[transition-state theory on HSE06-D3(BJ)//r2SCAN+rVV10] amorphous SiO2 film surface with an areal OH density of 4.1/nm², reaction O-[C2H6ClSi]* + MoCl5 → O-MoCl4* + [C2H6ClSi]Cl at a full inhibitor layer of dichlorodimethylsilane (bound by SiMe2Cl2 + H* → SiC2H6Cl* + HCl; 2.8 per nm²), less one molecule per cell,, cell footprint 1.45 nm², gas pressure set to 10 Pa (remark: not checked against measurements; from a constrained structure, not a true saddle; one patch of a glass that a learned potential made; the slab has a lower form; the true top may be higher; with estimated vibrations): log10 of the net rate per site in s⁻¹, ignoring competing reactions (250 °C) = -5.9, log10 of the net rate per site in s⁻¹, ignoring competing reactions (400 °C) = -4.9, log10 of the net rate per site in s⁻¹, ignoring competing reactions (550 °C) = -4.1